Relaxed structures from a DFT study of N on P's site next to Si on Ga's site in GaP (F-43m)

They can include metastable forms and reference structures, such as a clean host or a free molecule. Learned potentials proposed many of the starting structures, and made any amorphous part.

A periodic cell (Ga127NP127Si, charge -1), relaxed in DD-r2SCAN (10.7% exact exchange):
256
Lattice="-10.888 10.888 10.888 10.888 -10.888 10.888 10.888 10.888 -10.888" pbc="T T T"
Ga 8.176 10.876 -8.163
P 9.544 9.513 -6.805
P 6.819 12.238 -6.794
Ga 16.248 5.427 -5.403
Ga 8.232 8.109 -5.441
Ga 13.592 8.083 -5.403
Ga 5.466 10.862 -5.44
P 17.679 4.089 -4.081
P 9.634 6.72 -4.111
P 4.093 6.796 -4.084
P 6.844 9.49 -4.09
P 12.254 9.514 -4.081
P 4.097 12.235 -4.086
P 4.08 17.691 -4.08
P 14.819 6.653 -3.974
Si 11.726 3.56 -2.803
Ga 5.469 2.732 -2.725
Ga 16.314 2.738 -2.715
Ga 2.729 5.441 -2.719
Ga 8.233 5.427 -2.746
Ga 5.47 8.147 -2.724
Ga 10.904 8.149 -2.715
Ga 2.729 10.878 -2.726
Ga 8.171 10.879 -2.719
Ga 5.447 13.608 -2.723
Ga 13.454 5.289 -2.405
P 12.261 1.585 -1.513
P 9.751 4.095 -1.513
P 1.361 1.357 -1.354
P 17.683 1.365 -1.362
P 4.091 4.079 -1.359
P 6.843 6.78 -1.374
P 4.097 9.515 -1.368
P 9.53 9.517 -1.362
P 6.806 12.246 -1.361
P 4.085 14.971 -1.366
P 15.076 4.086 -1.241
P 12.251 6.91 -1.241
Ga 8.283 2.732 -0.122
Ga 5.471 0.018 -0.015
Ga 16.329 -0.001 0.003
Ga 2.73 2.717 0.004
Ga 13.657 2.715 0.025
Ga 19.054 2.719 0.002
Ga 0.001 5.443 0.001
Ga 5.467 5.439 -0.009
Ga 10.881 5.491 0.025
Ga 2.728 8.159 -0.007
Ga 8.165 8.164 0.003
Ga 5.44 10.891 0.001
Ga 10.885 10.888 0.002
Ga 2.717 13.611 -0.006
Ga 8.15 13.615 0.012
Ga 0.005 21.761 0.012
P 12.235 -1.293 1.297
P 9.552 1.386 1.334
P 6.872 4.069 1.297
P 1.36 9.517 1.347
P 6.806 -1.359 1.358
P 4.09 1.347 1.363
P 14.983 1.345 1.391
P -1.357 1.356 1.363
P 1.366 4.083 1.361
P 12.265 4.099 1.359
P -1.358 6.803 1.362
P 4.097 6.803 1.354
P 9.511 6.818 1.391
P 6.802 9.53 1.361
P 4.071 12.247 1.359
P 1.353 14.963 1.353
P 6.775 14.97 1.38
P 1.359 20.386 1.38
Ga 5.44 -2.726 2.724
Ga 10.886 -2.684 2.683
Ga 16.342 -2.728 2.728
Ga 2.729 -0.025 2.733
Ga 8.178 0.012 2.695
Ga 13.606 -0.01 2.725
Ga 0.007 2.719 2.723
Ga 5.481 2.72 2.683
Ga 10.904 2.738 2.713
Ga 16.343 2.717 2.741
Ga -2.696 5.444 2.748
Ga 2.73 5.449 2.719
Ga 8.156 5.44 2.725
Ga 13.614 5.449 2.732
Ga -0.003 8.17 2.724
Ga 5.438 8.177 2.728
Ga 10.882 8.177 2.741
Ga 2.702 10.886 2.715
Ga 8.154 10.898 2.725
Ga -0.025 13.586 2.698
Ga 2.72 16.331 2.712
Ga 5.388 13.619 2.755
Ga 0.008 18.999 2.755
P 6.757 -4.104 4.109
P 12.245 -4.06 4.06
P 4.062 -1.408 4.109
P 9.515 -1.36 4.073
P 14.973 -1.37 4.085
P 6.805 1.349 4.073
P 1.369 1.354 4.081
P 12.245 1.358 4.083
P -1.339 4.08 4.1
P 4.106 4.079 4.06
P 9.523 4.079 4.083
P 14.973 4.08 4.092
P -4.077 6.8 4.092
P 1.369 6.811 4.082
P 6.795 6.808 4.085
P 12.245 6.808 4.092
P -1.366 9.522 4.081
P 4.073 9.543 4.084
P 9.515 9.542 4.094
P 1.309 12.208 4.052
P 6.79 12.266 4.083
P -1.402 14.919 4.052
P 3.99 14.955 4.129
P 1.345 17.6 4.129
P -4.068 17.684 4.084
Ga 10.887 -5.43 5.43
Ga 8.142 -2.731 5.437
Ga 13.616 -2.731 5.445
Ga 0.011 -0.01 5.447
Ga 5.435 -0.024 5.437
Ga 10.88 -0.006 5.44
Ga 2.735 2.722 5.43
Ga 8.16 2.714 5.44
Ga 13.612 2.711 5.446
Ga -5.442 5.442 5.45
Ga 10.877 5.446 5.446
Ga 5.434 5.45 5.445
Ga -2.723 8.17 5.443
Ga 8.14 8.189 5.448
Ga -5.441 10.887 5.443
Ga 5.387 10.955 5.447
Ga -2.711 2.719 5.452
Ga 0.014 5.452 5.453
Ga 2.708 8.191 5.453
Ga -0.087 10.936 5.481
Ga -2.674 13.524 5.481
Ga 2.447 13.688 5.471
Ga 0.077 16.057 5.471
Ga -5.419 16.318 5.453
N 1.03 14.641 6.387
P 12.247 -6.793 6.804
P 9.52 -4.082 6.797
P 6.756 -1.41 6.814
P 12.25 -1.366 6.8
P 9.506 1.341 6.805
P -1.353 1.354 6.809
P 4.083 1.355 6.797
P -4.076 4.083 6.809
P 1.372 4.081 6.804
P 6.799 4.084 6.8
P 12.24 4.075 6.803
P -1.351 6.815 6.807
P 4.073 6.816 6.804
P 9.512 6.819 6.802
P -4.085 9.525 6.8
P 1.347 9.562 6.796
P 6.767 9.567 6.798
P -6.796 12.259 6.807
P 3.998 12.357 6.777
P -4.048 14.958 6.796
P -1.26 12.35 6.898
Ga -2.674 10.937 8.068
Ga 2.705 10.955 8.142
Ga 10.889 -8.163 8.169
Ga 8.16 -5.444 8.165
Ga 5.364 -2.801 8.171
Ga 10.886 -2.728 8.159
Ga 2.721 -0.005 8.165
Ga 8.134 -0.031 8.16
Ga 0.002 2.723 8.169
Ga 5.438 2.721 8.159
Ga 10.875 2.709 8.161
Ga 13.605 5.439 8.163
Ga -2.714 5.453 8.165
Ga 2.719 5.452 8.169
Ga 8.155 5.451 8.162
Ga -5.439 8.171 8.16
Ga 0.009 8.192 8.163
Ga 5.424 8.192 8.164
Ga 10.885 8.17 8.165
Ga -8.158 10.897 8.165
Ga 8.156 10.894 8.169
P 9.525 -6.805 9.528
P 6.812 -4.079 9.533
P 12.25 -4.087 9.523
P 4.087 -1.353 9.533
P 9.525 -1.367 9.517
P 1.361 1.359 9.528
P 6.798 1.36 9.517
P 12.251 1.355 9.517
P -1.365 4.084 9.534
P 4.079 4.084 9.523
P 9.521 4.085 9.517
P -4.074 6.816 9.525
P 1.356 6.814 9.529
P 6.793 6.82 9.52
P 12.248 6.807 9.522
P -6.795 9.537 9.525
P 9.523 9.528 9.527
P -1.361 9.564 9.496
P 4.057 9.566 9.514
P -4.046 12.249 9.496
Ga 0.009 11.005 10.766
Ga 8.169 -2.717 10.889
Ga 5.448 0.004 10.889
Ga 10.886 -0.007 10.875
Ga 2.72 2.723 10.889
Ga 8.158 2.72 10.875
Ga 10.888 5.439 10.882
Ga -5.44 5.451 10.882
Ga -0.006 5.452 10.892
Ga 5.437 5.45 10.881
Ga -8.16 8.17 10.882
Ga -2.705 8.194 10.873
Ga 2.716 8.189 10.879
Ga 8.168 8.162 10.889
Ga 5.511 -5.419 10.956
Ga 2.747 -2.655 10.956
P 6.803 -1.363 12.248
P 9.51 1.345 12.222
P 1.36 4.089 12.249
P 6.794 4.082 12.235
P -6.805 6.805 12.24
P 4.08 6.82 12.242
P 9.525 6.794 12.247
P 6.808 9.524 12.249
P 6.842 -6.812 12.293
P 4.098 -4.068 12.277
P 1.353 -1.323 12.293
P -1.367 1.366 12.251
P 4.081 1.364 12.25
P -1.375 6.813 12.251
Ga 5.452 -2.713 13.631
Ga 2.721 0.026 13.636
Ga 8.16 -0.006 13.613
Ga -0.004 2.73 13.611
Ga 5.448 2.72 13.612
Ga 8.163 5.425 13.603
Ga -2.748 5.451 13.621
Ga 2.726 5.453 13.607
P 4.077 -1.355 14.98
P 1.357 1.383 14.988
P 6.799 1.356 14.969
P -1.369 4.091 14.969
P 4.089 4.092 14.97
Ga 2.72 -2.719 16.338
Ga -0.004 0.011 16.34
Ga -2.733 2.734 16.335
Ga 2.73 2.737 16.341
P 1.36 -1.353 17.697
P -1.369 1.37 17.697

A periodic cell (Ga127NP127Si, charge +1), relaxed in r2SCAN:
256
Lattice="-10.9039 10.9039 10.9039 10.9039 -10.9039 10.9039 10.9039 10.9039 -10.9039" pbc="T T T"
Ga 8.209 10.909 -8.149
P 6.832 6.817 -6.8
P 12.261 6.868 -6.769
P 9.594 9.535 -6.769
P 6.82 12.263 -6.811
Ga 10.924 5.464 -5.451
Ga 8.189 8.198 -5.452
Ga 5.455 5.457 -5.449
Ga 13.455 8.29 -5.277
Ga 11.015 10.729 -5.277
P 6.857 4.131 -4.086
P 12.268 4.089 -4.091
P 9.663 6.938 -4.055
P 6.814 9.543 -4.091
N 12.152 9.426 -3.974
Si 11.1 8.374 -2.922
Ga 5.475 2.749 -2.722
Ga 16.348 2.736 -2.729
Ga 2.723 5.451 -2.723
Ga 8.228 5.502 -2.708
Ga 13.629 5.464 -2.746
Ga 5.443 8.184 -2.732
Ga 8.189 10.904 -2.746
Ga 5.461 13.622 -2.729
Ga 2.73 16.352 -2.727
P 12.233 6.938 -1.485
P 9.663 9.507 -1.485
P 1.364 1.364 -1.363
P 6.816 1.366 -1.36
P 17.715 1.371 -1.361
P 4.091 4.091 -1.36
P 9.551 4.094 -1.373
P 14.977 4.106 -1.365
P 1.36 6.804 -1.352
P 6.82 6.825 -1.373
P 4.086 9.541 -1.363
P 1.364 12.276 -1.355
P 6.832 12.252 -1.365
P 4.096 14.989 -1.361
P 1.364 17.717 -1.365
Ga 10.886 5.502 -0.05
Ga 8.228 8.16 -0.05
Ga 5.447 0 0.007
Ga 10.9 -0.002 0.001
Ga 16.366 0.003 0.011
Ga 2.725 2.722 0.007
Ga 8.177 2.729 0.001
Ga 13.626 2.73 -0.004
Ga 0 5.433 0.019
Ga 5.454 5.452 0.001
Ga 2.723 8.175 0.001
Ga 0 10.909 0.004
Ga 5.455 10.901 -0.004
Ga 2.728 13.641 0.011
Ga 0 16.356 -0.001
P 12.263 4.131 1.321
P 14.977 6.817 1.346
P 6.857 9.538 1.321
P 9.542 12.252 1.346
P 1.362 -1.363 1.367
P 6.782 -1.366 1.396
P 12.267 -1.363 1.363
P 17.741 -1.36 1.384
P -1.356 1.357 1.369
P 4.083 1.357 1.374
P 9.537 1.366 1.361
P 14.992 1.368 1.362
P 1.36 4.056 1.396
P 6.815 4.089 1.363
P -1.364 6.812 1.366
P 4.091 6.812 1.361
P 9.551 6.825 1.358
P 1.363 9.541 1.363
P -1.365 12.275 1.367
P 4.094 12.267 1.362
P 1.365 15.015 1.384
P -1.364 17.719 1.362
Ga 10.903 -2.726 2.726
Ga 16.365 -2.723 2.734
Ga 2.721 -0.004 2.741
Ga 8.171 0 2.73
Ga 13.628 0.004 2.723
Ga 5.449 2.723 2.729
Ga 10.9 2.749 2.703
Ga 16.358 2.726 2.726
Ga -2.725 5.448 2.727
Ga 2.725 5.445 2.73
Ga 8.177 5.452 2.723
Ga 13.626 5.457 2.722
Ga -0.001 8.178 2.726
Ga 5.475 8.174 2.703
Ga 10.909 8.184 2.734
Ga 2.73 10.902 2.723
Ga 8.182 10.901 2.722
Ga 0.002 13.64 2.734
Ga 5.452 13.633 2.726
Ga -2.724 16.358 2.726
Ga -0.004 19.079 2.722
Ga 5.401 -2.727 2.776
Ga -0.002 2.676 2.776
Ga 2.731 16.387 2.755
P 6.808 -4.082 4.095
P 9.541 -1.361 4.088
P 14.991 -1.362 4.088
P 6.804 1.357 4.095
P 12.264 1.379 4.073
P -1.356 4.083 4.095
P 4.083 4.078 4.095
P 9.537 4.091 4.086
P 14.992 4.09 4.084
P 1.364 6.815 4.088
P 6.816 6.812 4.086
P 12.267 6.815 4.092
P -1.371 9.542 4.081
P 4.104 9.539 4.073
P 9.54 9.541 4.092
P -4.089 12.272 4.089
P 1.363 12.265 4.088
P 6.815 12.267 4.084
P -1.362 15.01 4.104
P 4.085 14.999 4.093
P 4.004 -1.366 4.174
P 1.359 1.278 4.174
Ga 5.423 -5.421 5.447
Ga 13.626 -2.728 5.448
Ga 10.904 0.008 5.444
Ga 16.35 0.002 5.45
Ga -2.695 2.697 5.447
Ga 13.628 2.729 5.448
Ga -5.441 5.441 5.449
Ga -2.73 8.179 5.447
Ga 2.733 8.179 5.444
Ga -0.002 10.9 5.448
Ga 5.455 10.902 5.448
Ga 2.728 13.624 5.45
Ga 8.18 -2.723 5.455
Ga 5.436 -0.004 5.457
Ga 2.721 2.711 5.457
Ga 8.171 2.722 5.452
Ga 5.447 5.445 5.452
Ga 0.003 5.454 5.455
Ga 10.9 5.451 5.454
Ga 8.177 8.175 5.454
Ga -5.449 10.908 5.454
Ga -2.722 13.634 5.455
P 6.794 -6.793 6.812
P 12.267 -6.815 6.815
P 9.543 -4.091 6.814
P 14.99 -4.089 6.815
P 4.042 -4.036 6.821
P 6.811 -1.363 6.815
P 12.265 -1.361 6.813
P -1.31 1.317 6.821
P 4.004 1.278 6.818
P 9.541 1.364 6.813
P 14.991 1.365 6.814
P -4.067 4.068 6.812
P 1.362 4.085 6.815
P 6.782 4.056 6.818
P 12.267 4.089 6.815
P -6.807 6.807 6.814
P -1.365 6.817 6.814
P 4.09 6.815 6.813
P 9.53 6.804 6.818
P -4.089 9.541 6.815
P 1.365 9.539 6.813
P 6.815 9.541 6.815
P -6.799 12.283 6.818
P -1.364 12.264 6.815
P 4.09 12.265 6.814
Ga 2.551 -0.175 8.066
Ga 10.903 -8.177 8.178
Ga 8.179 -5.452 8.177
Ga 5.456 -2.729 8.181
Ga 10.905 -2.73 8.182
Ga 8.18 -0.003 8.175
Ga 13.626 0.004 8.18
Ga -0.004 2.731 8.181
Ga 5.401 2.676 8.179
Ga 10.903 2.726 8.179
Ga 8.159 5.433 8.178
Ga -2.726 5.453 8.177
Ga 2.722 5.454 8.175
Ga -5.452 8.178 8.178
Ga -0.004 8.179 8.182
Ga 5.452 8.178 8.179
Ga 10.9 8.174 8.177
Ga -8.17 10.912 8.177
Ga -2.727 10.902 8.181
Ga 2.73 10.9 8.18
Ga 8.174 10.909 8.177
Ga 0.006 13.622 8.172
P 9.54 -6.817 9.544
P 6.816 -4.089 9.541
P 4.042 -1.368 9.488
P 9.542 -1.361 9.543
P 1.357 1.317 9.488
P 6.808 1.357 9.534
P -1.364 4.09 9.541
P 4.083 4.083 9.534
P 9.538 4.087 9.541
P -4.092 6.815 9.544
P 1.364 6.817 9.543
P 6.812 6.812 9.541
P -6.814 9.543 9.541
P 4.097 9.542 9.549
P 9.539 9.543 9.539
P 1.363 12.264 9.541
P -1.374 9.538 9.552
Ga 8.179 -8.179 10.909
Ga 5.452 -5.45 10.902
Ga 2.725 -2.706 10.892
Ga 8.179 -2.725 10.904
Ga 0.02 0 10.892
Ga 5.423 0.005 10.873
Ga -2.724 2.727 10.902
Ga 2.731 2.697 10.873
Ga 8.173 2.725 10.902
Ga 5.451 5.448 10.902
Ga -5.453 5.454 10.909
Ga 0 5.453 10.904
Ga -8.182 8.181 10.902
Ga -2.745 8.178 10.923
Ga 2.73 8.179 10.908
Ga 8.178 8.179 10.903
Ga -10.901 10.901 10.902
P 6.794 -1.36 12.245
P 1.365 4.068 12.245
P 6.814 -6.814 12.267
P 1.364 -1.361 12.267
P 4.085 1.359 12.261
P -4.089 4.088 12.267
P 6.815 4.09 12.268
P -6.821 6.822 12.273
P -1.366 6.815 12.269
P 4.096 6.813 12.271
Ga 5.444 -2.723 13.62
Ga 2.728 0.002 13.636
Ga 8.166 0.003 13.619
Ga 0.002 2.718 13.62
Ga 5.452 2.726 13.627
Ga 2.728 5.441 13.619
Ga -2.731 5.454 13.631
P 6.811 -4.091 14.985
P 4.09 -1.362 14.995
P 1.363 1.365 14.995
P -1.365 4.086 14.985
P 4.094 4.09 14.993
P 1.364 6.807 14.984
Ga 2.73 -2.728 16.36
Ga -0.002 0.004 16.36
Ga -2.738 2.737 16.353
Ga 2.73 2.729 16.358
Ga 0 5.449 16.351
P 1.365 -1.361 17.721
P -1.371 1.372 17.718

A periodic cell (Ga127NP127Si, charge -1), relaxed in r2SCAN:
256
Lattice="-10.9039 10.9039 10.9039 10.9039 -10.9039 10.9039 10.9039 10.9039 -10.9039" pbc="T T T"
Ga 8.187 10.892 -8.174
P 9.557 9.527 -6.815
P 6.829 12.256 -6.804
Ga 16.272 5.436 -5.411
Ga 8.243 8.121 -5.449
Ga 13.612 8.096 -5.411
Ga 5.474 10.878 -5.448
P 17.704 4.094 -4.086
P 9.646 6.73 -4.116
P 4.099 6.806 -4.089
P 6.854 9.503 -4.095
P 12.271 9.528 -4.087
P 4.102 12.253 -4.092
P 4.086 17.717 -4.086
P 14.84 6.663 -3.98
Si 11.737 3.561 -2.808
Ga 5.477 2.736 -2.729
Ga 16.338 2.742 -2.719
Ga 2.732 5.449 -2.722
Ga 8.243 5.435 -2.748
Ga 5.477 8.159 -2.728
Ga 10.918 8.161 -2.719
Ga 2.732 10.894 -2.73
Ga 8.182 10.895 -2.723
Ga 5.455 13.628 -2.727
Ga 13.47 5.293 -2.414
P 12.276 1.585 -1.514
P 9.762 4.1 -1.514
P 1.363 1.359 -1.356
P 17.708 1.366 -1.363
P 4.096 4.085 -1.361
P 6.852 6.79 -1.376
P 4.102 9.529 -1.37
P 9.543 9.531 -1.363
P 6.815 12.264 -1.363
P 4.09 14.993 -1.367
P 15.094 4.091 -1.245
P 12.268 6.918 -1.245
Ga 8.292 2.737 -0.119
Ga 5.478 0.018 -0.015
Ga 16.353 -0.001 0.003
Ga 2.733 2.721 0.004
Ga 13.675 2.718 0.024
Ga 19.081 2.723 0.003
Ga 5.474 5.447 -0.008
Ga 0 5.451 0.001
Ga 10.895 5.498 0.024
Ga 2.731 8.171 -0.007
Ga 8.176 8.176 0.003
Ga 5.447 10.906 0.001
Ga 10.9 10.904 0.003
Ga 2.72 13.631 -0.005
Ga 8.162 13.635 0.012
Ga 0.004 21.793 0.012
P 12.253 -1.297 1.301
P 9.565 1.388 1.336
P 6.88 4.076 1.301
P 1.361 9.531 1.349
P 6.816 -1.361 1.36
P 4.096 1.349 1.365
P 15.004 1.347 1.393
P -1.359 1.358 1.365
P 1.367 4.089 1.364
P 12.282 4.105 1.361
P -1.361 6.813 1.365
P 4.102 6.813 1.357
P 9.524 6.827 1.393
P 6.811 9.544 1.363
P 4.076 12.265 1.361
P 1.354 14.985 1.355
P 6.785 14.992 1.382
P 1.361 20.416 1.382
Ga 5.447 -2.729 2.728
Ga 10.901 -2.689 2.688
Ga 16.365 -2.732 2.732
Ga 2.732 -0.025 2.737
Ga 8.189 0.012 2.7
Ga 13.625 -0.01 2.73
Ga 0.007 2.723 2.728
Ga 5.488 2.724 2.688
Ga 10.919 2.742 2.717
Ga 16.366 2.721 2.745
Ga 8.167 5.449 2.73
Ga 2.733 5.457 2.724
Ga 13.633 5.456 2.735
Ga -0.004 8.183 2.728
Ga 5.445 8.189 2.732
Ga 10.897 8.189 2.745
Ga 2.706 10.902 2.719
Ga 8.165 10.914 2.73
Ga -0.025 13.606 2.702
Ga 2.724 16.355 2.715
Ga -2.702 5.451 2.752
Ga 5.397 13.639 2.758
Ga 0.008 19.028 2.758
P 6.767 -4.109 4.115
P 12.263 -4.066 4.067
P 4.068 -1.41 4.115
P 9.528 -1.362 4.08
P 14.995 -1.372 4.092
P 1.37 1.356 4.087
P 6.815 1.351 4.08
P 12.262 1.36 4.089
P -1.342 4.086 4.106
P 4.11 4.086 4.067
P 9.537 4.085 4.089
P 14.994 4.086 4.098
P -4.084 6.81 4.098
P 1.37 6.822 4.088
P 6.804 6.818 4.092
P 12.263 6.818 4.098
P -1.368 9.537 4.088
P 4.078 9.556 4.09
P 9.529 9.556 4.1
P 1.311 12.227 4.058
P 6.8 12.284 4.089
P -1.404 14.942 4.058
P 3.997 14.978 4.133
P 1.347 17.628 4.133
P -4.075 17.709 4.09
Ga 10.903 -5.439 5.439
Ga 8.153 -2.735 5.445
Ga 5.442 -0.024 5.445
Ga 10.895 -0.006 5.449
Ga 2.738 2.726 5.439
Ga 8.171 2.718 5.449
Ga 13.635 -2.735 5.453
Ga 0.01 -0.01 5.455
Ga -2.716 2.723 5.46
Ga 13.631 2.716 5.454
Ga -5.45 5.451 5.458
Ga 0.013 5.46 5.461
Ga 5.442 5.458 5.453
Ga 10.892 5.454 5.454
Ga -2.728 8.182 5.451
Ga 2.711 8.203 5.461
Ga 8.151 8.201 5.456
Ga -5.449 10.903 5.451
Ga -0.086 10.953 5.49
Ga 5.394 10.971 5.455
Ga -2.678 13.545 5.49
Ga 2.455 13.708 5.477
Ga 0.077 16.086 5.477
Ga -5.428 16.342 5.461
N 1.038 14.669 6.395
P 12.264 -6.803 6.814
P 9.534 -4.088 6.807
P 6.765 -1.412 6.824
P 12.267 -1.368 6.81
P 9.52 1.343 6.815
P -1.355 1.356 6.82
P 4.089 1.357 6.807
P -4.082 4.089 6.819
P 1.373 4.087 6.814
P 6.809 4.09 6.81
P 12.257 4.081 6.814
P -1.354 6.825 6.817
P 4.078 6.826 6.815
P 9.526 6.829 6.812
P -4.089 9.542 6.811
P 1.349 9.576 6.806
P 6.776 9.581 6.809
P -6.806 12.277 6.817
P 4.003 12.374 6.788
P -4.055 14.98 6.806
P -1.258 12.373 6.911
Ga -2.676 10.955 8.082
Ga 10.904 -8.175 8.181
Ga 8.171 -5.453 8.177
Ga 5.371 -2.806 8.183
Ga 10.901 -2.732 8.171
Ga 2.724 -0.006 8.177
Ga 8.146 -0.031 8.172
Ga 0.001 2.727 8.181
Ga 5.445 2.725 8.171
Ga 10.89 2.713 8.173
Ga 13.625 5.448 8.175
Ga -2.718 5.461 8.177
Ga 2.722 5.46 8.182
Ga 8.167 5.459 8.174
Ga -5.447 8.184 8.171
Ga 0.009 8.204 8.175
Ga 5.431 8.204 8.176
Ga 10.901 8.182 8.177
Ga -8.17 10.913 8.177
Ga 8.168 10.909 8.181
Ga 2.708 10.97 8.156
P 9.538 -6.815 9.542
P 6.821 -4.085 9.547
P 12.267 -4.093 9.537
P 4.092 -1.356 9.547
P 9.538 -1.369 9.531
P 1.362 1.361 9.542
P 6.808 1.362 9.531
P 12.268 1.357 9.532
P -1.368 4.09 9.548
P 4.084 4.09 9.537
P 9.534 4.091 9.532
P -4.08 6.826 9.539
P 1.357 6.824 9.543
P 6.802 6.83 9.534
P 12.266 6.817 9.536
P 9.537 9.542 9.541
P -6.805 9.551 9.539
P -1.364 9.578 9.51
P 4.063 9.579 9.528
P -4.053 12.267 9.51
Ga 0.009 11.019 10.785
Ga 8.18 -2.722 10.905
Ga 5.455 0.004 10.905
Ga 10.901 -0.007 10.891
Ga 2.724 2.727 10.905
Ga 8.17 2.724 10.891
Ga 10.904 5.448 10.898
Ga -5.448 5.459 10.898
Ga -0.006 5.46 10.908
Ga 5.444 5.458 10.897
Ga -8.172 8.183 10.898
Ga -2.709 8.205 10.889
Ga 2.72 8.201 10.896
Ga 8.179 8.174 10.905
Ga 5.516 -5.427 10.97
Ga 2.749 -2.66 10.97
P 9.524 1.347 12.24
P 6.85 -6.822 12.31
P 4.103 -4.074 12.295
P 6.812 -1.365 12.267
P 1.355 -1.326 12.31
P -1.369 1.368 12.269
P 4.086 1.366 12.269
P 1.362 4.095 12.268
P 6.804 4.088 12.253
P -6.816 6.816 12.258
P -1.378 6.823 12.269
P 4.086 6.829 12.261
P 9.538 6.804 12.265
P 6.817 9.538 12.267
Ga 8.171 -0.006 13.633
Ga -0.004 2.734 13.632
Ga 5.456 2.723 13.632
Ga 8.175 5.433 13.623
Ga -2.752 5.459 13.641
Ga 2.73 5.461 13.628
Ga 5.459 -2.718 13.65
Ga 2.724 0.026 13.656
P 4.083 -1.357 15.002
P 1.359 1.385 15.01
P 6.81 1.359 14.992
P -1.371 4.097 14.991
P 4.095 4.097 14.992
Ga 2.724 -2.723 16.362
Ga -0.004 0.011 16.364
Ga -2.737 2.737 16.359
Ga 2.733 2.74 16.365
P 1.362 -1.355 17.723
P -1.372 1.372 17.723
